First-principles data

With HSE06, we obtain for CeCoGe₃ (I4mm) (remark: doubtful: the cells may be in different spin or electronic states, so their differences needn't come from the stated change) a mean density of states in a window of roughly ±0.4 eV centred on E_F of 0.564 states/eV per atom. With r²SCAN+SOC, we obtain for SrLa₃Rh₈ (R3m) a mean density of states in a window of roughly ±0.4 eV centred on E_F of 0.761 states/eV per atom. Calculations on a neutral nickel antisite on the copper site (next to 6 Cu and 6 Ni) in Ni₂Cu₇ (P3̄1m) (27-atom supercell) with r²SCAN+rVV10 yield a mean density of states in a window of roughly ±0.4 eV centred on E_F of 0.576 states/eV per atom. With HSE06, we obtain for a neutral gold vacancy defect (site 4 of 4) in Au₃CuSn₄ (P3̄m1) (48-atom supercell) a mean density of states in a window of roughly ±0.4 eV centred on E_F of 0.317 states/eV per atom. Calculations on a substitutional iodine impurity at the sulfur site (site 1 of 2) in Sn₄AsSeS₂ (P2/m) (1/8 substitution) with OFR2 yield a mean density of states in a window of roughly ±0.4 eV centred on E_F of 0.314 states/eV per atom. With rMS-RPBEl, we obtain for a substitutional bismuth impurity at the indium site in Co₄InSe₈ (F4̄3m) (1/4 substitution) a mean density of states in a window of roughly ±0.4 eV centred on E_F of 0.460 states/eV per atom. With HSE06, we obtain for a neutral nitrogen antisite on the chromium site in Cr₂RhN (P6̄m2) (36-atom supercell) a mean density of states in a window of roughly ±0.4 eV centred on E_F of 0.564 states/eV per atom. With r²SCAN, we obtain for a neutral zirconium vacancy defect (site 2 of 4) in Zr₈CN₇ (P4/mmm) (32-atom supercell) a mean density of states in a window of roughly ±0.4 eV centred on E_F of 0.259 states/eV per atom. Calculations on Sr substituting for Ba in Ba2AuSb (P4/mmm) (1 in 16) with r²SCAN yield a mean density of states in a window of roughly ±0.4 eV centred on E_F of 0.321 states/eV per atom. Calculations on Hf₄Cu₄Ge₂Si₂BiSb₃ (Fmm2) with PBEsol yield a mean density of states in a window of roughly ±0.4 eV centred on E_F of 0.260 states/eV per atom and a mixing energy relative to Hf₂Cu₂GeSiSb₂ and Hf₂Cu₂GeSiBi₂ in the P4̄m2 structure of 1.793 meV per atom. Calculations on a neutral zinc vacancy defect in Sc₄IrNi₂Zn (R3̄m) (32-atom supercell) with HSE06 yield a mean density of states in a window of roughly ±0.4 eV centred on E_F of 0.425 states/eV per atom. With HSE06, we obtain for a neutral lanthanum vacancy defect (next to 3 Sn and 3 Te) in La₆Sn₂Te₃S (P1̄) (36-atom supercell) a mean density of states in a window of roughly ±0.4 eV centred on E_F of 0.303 states/eV per atom. With r²SCAN, we obtain for Sc₂Ge₃Te₆ (Cm) a mean density of states in a window of roughly ±0.4 eV centred on E_F of 0.199 states/eV per atom. With HSE06, we obtain for a neutral Ag vacancy in Ag4BiSb (F-43m) (24-atom cell) a mean density of states in a window of roughly ±0.4 eV centred on E_F of 0.352 states/eV per atom. Calculations on Ru₂Co₂PtAl₅ (P4mm) with r²SCAN yield a mean density of states in a window of roughly ±0.4 eV centred on E_F of 0.415 states/eV per atom, a spin polarization P close to the Fermi level of 1.99 % and a highest spin magnetic moment among all atomic sites of 0.649 μB. Calculations on a substitutional lead impurity at the platinum site in Pt₂Sn₃ (P6₃/mmc) (6.25% Pb-doped) with PBEsol yield a mean density of states in a window of roughly ±0.4 eV centred on E_F of 0.343 states/eV per atom.